DFT results

With HSE06 hybrid DFT, we obtain for a Ge dangling bond (backed by three Ge) with added SH near the interface of HfO2 on Ge(001) (0.6 Å into the Ge from interface 2, the lower (001) face of Ge against HfO2) (remark: one site in one model; the site was built around H, so may be tight; a lower structure may be missing; the passivant also bonds to other atoms; includes a wider rearrangement of the stack; a nearby site is lower; a lower state of another sort isn't counted; its depth differs with its charge; not checked against measurements) a passivation reaction energy (negative if exothermic) exchanging atoms with orthorhombic S8 and H2 molecules (Fermi level at mid-gap of Ge) of -1.37 eV and a H₂S passivation energy E_pass with 1/2 H₂ evolved (EF = Ev + Eg/2 of Ge, exothermic if negative) of -0.95 eV. With HISS, we obtain for an O-vacancy defect with SH added, near the a-Al₂O₃/a-InGaZnO₄ heterointerface (0.2 Å deep in a-InGaZnO₄, measured from interface 1) (remark: one site in one model; a lower structure may be missing; the passivant doesn't stay bonded at the defect; an unsure charge correction; not checked against measurements) a passivation reaction energy (negative if exothermic) exchanging atoms with orthorhombic S8 and H2 molecules (Fermi level at mid-gap of amorphous InGaZnO4) of -2.48 eV and a passivation reaction energy at the midgap Fermi level of amorphous InGaZnO₄, H₂S consumed and 1/2 H₂ formed (negative if exothermic) of -1.99 eV.